Computed values

We ran r2SCAN on a Ge dangling bond (backed by two Ge and one Si) with B in place of the Ge near the interface of SiO2 on relaxed Si0.25Ge0.75(001) (located in Si0.25Ge0.75, interface 2 at a distance of 0.5 Å) (remark: one site in one model; one charge is only metastable; the same calculation in HSE06 missed its lab check) and found that its transition level above valence band of Si0.25Ge0.75 (+2/+1) is -0.45 eV, its transition level above valence band of Si0.25Ge0.75 (+2/0) is -1.66 eV and its transition level above valence band of Si0.25Ge0.75 (+1/0) is -2.86 eV.